DFT results

| formula | symmetry | theory | result |
|---|---|---|---|
| Ir2ZrIn | Pmmm | r2SCAN | mean Ir Bader volume 21.2 Å³; mean Zr Bader volume 12.0 Å³; mean In Bader volume 14.7 Å³ |
| orthorhombic Ti₂NbIr | Ama2, no. 40 | r2SCAN | mean Ti Bader volume 10.9 Å³; mean Nb Bader volume 16.3 Å³; mean Ir Bader volume 26.2 Å³ |
| tetragonal La₂Au₄InGa₃ | P4̄m2, no. 115 | r2SCAN | mean La Bader volume 22.8 Å³; mean Au Bader volume 25.6 Å³; mean In Bader volume 19.9 Å³; mean Ga Bader volume 16.2 Å³ |
| orthorhombic NbGe | Cmcm, no. 63 | r2SCAN | mean Nb Bader volume 15.6 Å³; mean Ge Bader volume 19.0 Å³ |